Computed values

alpha-quartz SiO2, defect pair of a Ge dopant on a Si site and the Cu interstitial (Ge_Si–Cu_i), charge-state-specific ground-state geometry / HSEsol (remark: the supercell may bias an open shell's anisotropy; not checked against measurements) / strain derivative of the defect formation energy, dE_f/dε, for biaxial tension in the (001) plane, q = +2, EF at the VBM: -24 meV/% / dE_f/dε for uniaxial stress ∥ [100] (ε > 0 in tension, q = +2, EF = E_VBM, min. over orientations): -41 meV/% / maximum strain derivative of the defect formation energy over orientations, uniaxial tension along [100], charge state +2, Fermi level at the VBM: 17 meV/%
monoclinic ZrO2 (space group P21/c), N on O's site next to Ta on Zr's site, in its lowest form at each charge / DFT (r2SCAN) (remark: the supercell may bias an open shell's anisotropy; not checked against measurements) / strain derivative of the defect formation energy, dE_f/dε, for biaxial tension in the (001) plane, q = -1, EF at the VBM: 14 meV/% / formation energy change per unit tensile strain under [100] uniaxial stress, q = -1, EF at the valence band maximum: -42 meV/%
beta-Ga2O3 (space group C2/m), defect pair of a F dopant on an O site and a Fe dopant on a Ga site (F_O–Fe_Ga), charge-state-specific ground-state geometry / hybrid DFT (HSE06) (remark: the supercell may bias an open shell's anisotropy; not checked against measurements) / rate of change of formation energy with (001) in-plane biaxial tensile strain at charge 0: -99 meV/% / ∂E_form/∂ε for [100] uniaxial loading with free lateral relaxation, tensile strain positive, charge 0: -9 meV/%
sapphire (Al2O3), defect pair of a Hf dopant on an Al site and a Mg dopant on an Al site (Hf_Al–Mg_Al), charge-state-specific ground-state geometry / hybrid DFT (HSE06) (remark: the supercell may bias an open shell's anisotropy; not checked against measurements) / strain derivative of the defect formation energy, dE_f/dε, for biaxial tension in the (001) plane, q = +1, EF at the VBM: -345 meV/% / dE_f/dε for uniaxial stress ∥ [100] (ε > 0 in tension, q = +1, EF = E_VBM, min. over orientations): -135 meV/% / maximum strain derivative of the defect formation energy over orientations, uniaxial tension along [100], charge state +1, Fermi level at the VBM: -112 meV/%
monoclinic HfO2 (space group P2_1/c), defect pair of a Lu dopant on a Hf site and a W dopant on a Hf site (Lu_Hf–W_Hf), charge-state-specific ground-state geometry / hybrid DFT (HSE06) (remark: the supercell may bias an open shell's anisotropy; not checked against measurements) / strain derivative of the defect formation energy, dE_f/dε, for biaxial tension in the (001) plane, q = -1, EF at the VBM: -81 meV/% / formation energy change per unit tensile strain under [100] uniaxial stress, q = -1, EF at the valence band maximum: -60 meV/%
ZrSiO4 (space group I41/amd), Al on Si's site next to F on O's site, in its lowest form at each charge / hybrid DFT (HSE06) (remark: the supercell may bias an open shell's anisotropy; not checked against measurements) / strain derivative of the defect formation energy, dE_f/dε, for biaxial tension in the (001) plane, q = +1, EF at the VBM: -42 meV/% / dE_f/dε for uniaxial stress ∥ [100] (ε > 0 in tension, q = +1, EF = E_VBM, min. over orientations): -23 meV/% / maximum strain derivative of the defect formation energy over orientations, uniaxial tension along [100], charge state +1, Fermi level at the VBM: -17 meV/%
argutite (GeO2), Tc dopant on a Ge site (Tc_Ge), charge-state-specific ground-state geometry / DD-r2SCAN (remark: the supercell may bias an open shell's anisotropy; not checked against measurements) / strain derivative of the defect formation energy, dE_f/dε, for biaxial tension in the (001) plane, q = +1, EF at the VBM: -66 meV/% / formation energy change per unit tensile strain under [100] uniaxial stress, q = +1, EF at the valence band maximum: -17 meV/%
A-La2O3, defect pair of an Y dopant on a La site and an Y dopant on a La site (Y_La–Y_La), charge-state-specific ground-state geometry / hybrid DFT (HSE06) (remark: the supercell may bias an open shell's anisotropy; not checked against measurements) / strain derivative of the defect formation energy, dE_f/dε, for biaxial tension in the (001) plane, q = +1, EF at the VBM: 107 meV/% / dE_f/dε for uniaxial stress ∥ [100] (ε > 0 in tension, q = +1, EF = E_VBM, min. over orientations): 17 meV/% / maximum strain derivative of the defect formation energy over orientations, uniaxial tension along [100], charge state +1, Fermi level at the VBM: 19 meV/%
β-Si3N4, defect pair of a C dopant on a N site and a Mg dopant on a Si site (C_N–Mg_Si), charge-state-specific ground-state geometry / hybrid DFT (HSE06) (remark: the pair may not be bound; the supercell may bias an open shell's anisotropy; not checked against measurements) / strain derivative of the defect formation energy, dE_f/dε, for biaxial tension in the (001) plane, q = -2, EF at the VBM: -260 meV/% / dE_f/dε for uniaxial stress ∥ [100] (ε > 0 in tension, q = -2, EF = E_VBM, min. over orientations): -115 meV/% / maximum strain derivative of the defect formation energy over orientations, uniaxial tension along [100], charge state -2, Fermi level at the VBM: -37 meV/%
rhombohedral AlLaO3 (space group R-3c), Sr dopant on a La site (Sr_La), charge-state-specific ground-state geometry / DD-r2SCAN (remark: rough, as the host's stress is far from linear; the supercell may bias an open shell's anisotropy; not checked against measurements) / strain derivative of the defect formation energy, dE_f/dε, for biaxial tension in the (001) plane, q = +1, EF at the VBM: -42 meV/% / dE_f/dε for uniaxial stress ∥ [100] (ε > 0 in tension, q = +1, EF = E_VBM, min. over orientations): -38 meV/% / maximum strain derivative of the defect formation energy over orientations, uniaxial tension along [100], charge state +1, Fermi level at the VBM: 27 meV/%